Calculated properties

With PBEsol on HSE06 geometries, we obtain for the complex formed by Mg substituting for Hf and N substituting for O in monoclinic hafnium dioxide in P21/c, #14 (charge 0, spin 1/2, on the O site with 3 Hf at a mean 2.08 Å, about C1 symmetry, nucleus: Mg with 6 O at 2.01 to 2.29 Å and 1 N at 2.37 Å, part of the defect, 2.37 Å from the atom with the most spin) (remark: the isotropic part lacks core polarization) an isotropic ²⁵Mg hyperfine coupling a of 1.48 MHz and an axial ²⁵Mg hyperfine coupling b (A∥ = a + 2b) of -0.27 MHz. Calculations on F on O's site next to Sc on Mg's site in MgO in Fm-3m (charge +1, spin 1/2, about C2v symmetry, nucleus: Mg with 6 O at 2.10 to 2.13 Å, 2.97 Å from the atom with the most spin, mean of 2 alike) with PBEsol on HSE06 geometries (remark: the isotropic part lacks core polarization) yield an isotropic ²⁵Mg hyperfine coupling a of -3.04 MHz and an axial ²⁵Mg hyperfine coupling b (A∥ = a + 2b) of -0.15 MHz. With PBEsol on HSE06 geometries, we obtain for the complex formed by Mg substituting for Al and a vacant N site in AlN (aluminum nitride) (charge -1, spin 1/2, about Cs symmetry, nucleus: Mg with 3 N at 2.03 to 2.07 Å, part of the defect, 3.0 Å from the atom with the most spin) (remark: the isotropic part lacks core polarization) an isotropic ²⁵Mg hyperfine coupling a of -0.65 MHz and an axial ²⁵Mg hyperfine coupling b (A∥ = a + 2b) of -0.61 MHz.